{"formula": "Mg₂ScAsSe₂", "sg": "#156", "xc": "r²SCAN with independent particles and G0W0's gap, at long wavelengths", "independent-particle birefringence Δn in the long-wavelength limit": 0.133, "long-wavelength refractive index (IPA)": 2.78}
{"formula": "Ga₂Ge₂TeSe", "sg": "#160", "xc": "r²SCAN+D4 with independent particles and HSE06's gap, at long wavelengths", "independent-particle birefringence Δn in the long-wavelength limit": 0.005, "long-wavelength refractive index (IPA)": 3.17}
{"formula": "KSe₃", "sg": "#5", "xc": "an independent-particle absorption spectrum (r²SCAN+rVV10, shifted to HSE06's gap)", "independent-particle birefringence Δn in the long-wavelength limit": 0.857, "difference in optical absorption threshold between polarizations [eV]": 0.50, "long-wavelength refractive index (IPA)": 2.73, "independent-particle electronic dielectric constant": 7.47, "photovoltaic efficiency limit for an absorber thickness of 100 nm [%]": 21.4, "computed optical absorption edge minus bandgap [eV]": 0.06}
{"formula": "GaGe₂AsH₂Cl₂", "sg": "#156", "xc": "r²SCAN with independent particles and HSE06's gap, at long wavelengths", "independent-particle birefringence Δn in the long-wavelength limit": 0.541, "long-wavelength refractive index (IPA)": 2.45}
{"formula": "ZnGa₄Se₅", "sg": "#156", "xc": "r²SCAN with independent particles and HSE06's gap, at long wavelengths", "independent-particle birefringence Δn in the long-wavelength limit": 0.225, "long-wavelength refractive index (IPA)": 2.82}
{"formula": "Li₂Sr₄Ca₇Si₄S₁₄", "sg": "#164", "xc": "r²SCAN+rVV10 with independent particles and HSE06's gap, at long wavelengths", "independent-particle birefringence Δn in the long-wavelength limit": 0.048, "long-wavelength refractive index (IPA)": 2.30}
{"formula": "BaLu₂O₄", "sg": "#62", "xc": "an independent-particle absorption spectrum (r²SCAN, shifted to HSE06's gap)", "independent-particle birefringence Δn in the long-wavelength limit": 0.023, "difference in optical absorption threshold between polarizations [eV]": 0.17, "long-wavelength refractive index (IPA)": 1.97, "independent-particle electronic dielectric constant": 3.90, "absorption coefficient at 589 nm [per μm]": 0.00, "birefringence at 589 nm (if below the direct band gap)": 0.025}
{"formula": "Zn₃Ge₂Te₅", "sg": "#160", "xc": "r²SCAN with independent particles and HSE06's gap, at long wavelengths", "independent-particle birefringence Δn in the long-wavelength limit": 0.415, "long-wavelength refractive index (IPA)": 4.03}
{"formula": "Mg2TeS", "sg": "R3m", "xc": "r²SCAN+rVV10 with independent particles and HSE06's gap, at long wavelengths", "independent-particle birefringence Δn in the long-wavelength limit": 0.013, "long-wavelength refractive index (IPA)": 2.16}
{"formula": "Ga2Se5", "sg": "I4/m", "xc": "r²SCAN with independent particles and HSE06's gap, at long wavelengths", "independent-particle birefringence Δn in the long-wavelength limit": 0.723, "long-wavelength refractive index (IPA)": 3.25}
{"formula": "InGa₃As₄", "sg": "#215", "xc": "r²SCAN+rVV10 with independent particles and G0W0's gap, at long wavelengths", "independent-particle birefringence Δn in the long-wavelength limit": 0.000, "long-wavelength refractive index (IPA)": 3.31}
{"formula": "Y₃Zr₉Pt₉Au₃Sb₁₆", "sg": "#160", "xc": "r²SCAN with independent particles and HSE06's gap, at long wavelengths", "independent-particle birefringence Δn in the long-wavelength limit": 0.146, "long-wavelength refractive index (IPA)": 5.00}